DFT results

C₃H₇NO₂Se (P2₁2₁2₁, orthorhombic), with the lattice vectors of C₃H₇NO₂S by r2SCAN+D3(BJ) (remark: doubtful) → m_h* (harmonic average over directions) 6.911 m₀
La₂TiGeO₇ (Cmc2₁, orthorhombic), [001], [100] shear strain component = +4.5% by PBEsol (remark: doubtful) → m_h* (harmonic average over directions) 2.843 m₀
Mg2C3 (Pnnm) by PBEsol (remark: doubtful) → m_h* (harmonic average over directions) 1.259 m₀
BaSrHfS₄ (Cmmm, orthorhombic), +1% biaxial strain in (001), no Poisson relaxation by PBEsol (remark: doubtful) → m_h* (harmonic average over directions) 0.838 m₀
Li₂SnGeS₄ (Cm, monoclinic), -1.5% biaxial strain in (100), no Poisson relaxation by LAK (remark: doubtful) → m_h* (harmonic average over directions) 0.711 m₀
BaGaBO₄ (Pnma, orthorhombic), with the lattice vectors of PbGaBO₄ by TASK → m_h* (harmonic average over directions) 2.338 m₀
TiWO5 (Pmc21) by vdW-DF2 (remark: doubtful) → m_h* (harmonic average over directions) 1.747 m₀
ZnTe (P6422), -1.2% biaxial strain in the (11-20) plane by r²SCAN → m_h* (harmonic average over directions) 0.193 m₀, energy difference ΔE with respect to the unstrained lattice 2.759 meV per atom, mean biaxial stress (tension positive) -1.382 GPa [measured: unstrained ZnTe (F-43m): hole mass 0.65 m_e (298 K)]
HgMg₇S₆Se₂ (P3m1, trigonal) by r²SCAN → m_h* (harmonic average over directions) 0.549 m₀
ScAg₃As₂O₈ (C2/m, monoclinic), +2.4% biaxial strain in (100), no Poisson relaxation by r²SCAN (remark: doubtful) → m_h* (harmonic average over directions) 3.863 m₀
C₆Br₆ (P2₁/c, monoclinic), +1.5% biaxial strain in (100), no Poisson relaxation by r2SCAN+D3(BJ) → m_h* (harmonic average over directions) 2.094 m₀, energy difference ΔE with respect to the unstrained lattice 0.640 meV per atom, mean biaxial stress (tension positive) 0.329 GPa
C₂H₆Zn (P2₁/c, monoclinic), at 3 GPa by rMGGAC (remark: doubtful) → m_h* (harmonic average over directions) 1.774 m₀
carbon disulphide (R3̄c, rhombohedral), at 1 GPa by r2SCAN+D3(BJ) → m_h* (harmonic average over directions) 1.720 m₀, median ħω of optical transitions 4.397 eV
BiSbTe₃, two-dimensional (2D) nanosheet, +4% uniaxial strain along the shortest lattice vector by MS2 → m_h* (harmonic average over directions) 0.377 m₀, energy difference ΔE with respect to the unstrained lattice 8.335 meV per atom, uniaxial membrane stress (negative in compression) 2.060 N/m
Na2TlNbO4 (I-42m), +1% biaxial strain in the (110) plane by mTASK → m_h* (harmonic average over directions) 2.206 m₀
Ca₂C₃ (Pnnm, orthorhombic) by LDA → m_h* (harmonic average over directions) 1.444 m₀
CO2 (Pa-3), at 0.5 GPa by MS2 (remark: doubtful) → m_h* (harmonic average over directions) 4.866 m₀
C₁₈H₁₄O₂Se₂ (P1̄, triclinic) by r2SCAN+D3(BJ) (remark: doubtful) → m_h* (harmonic average over directions) 1.492 m₀
Sc₃Ga₂N₅ (I4̄m2, tetragonal), (001)-plane biaxial strain: -2.4% by PBEsol → m_h* (harmonic average over directions) 0.935 m₀, energy difference ΔE with respect to the unstrained lattice 9.042 meV per atom, mean biaxial stress (tension positive) -4.713 GPa
InScCl₆ (C2, monoclinic) by LDA (remark: doubtful) → m_h* (harmonic average over directions) 1.660 m₀
InGaS₃ (P6₁, hexagonal) by PBEsol → m_h* (harmonic average over directions) 4.304 m₀
BiNbO4 (I41/amd) by LAK → m_h* (harmonic average over directions) 0.705 m₀
C₄H₁₂Br₆O₄Ta₂ (P1̄, triclinic), at 0.5 GPa by r2SCAN+D3(BJ)-ATM+SOC (remark: doubtful) → m_h* (harmonic average over directions) 5.286 m₀
K2PdS2 (Cmc21) by OFR2 (remark: doubtful) → m_h* (harmonic average over directions) 1.662 m₀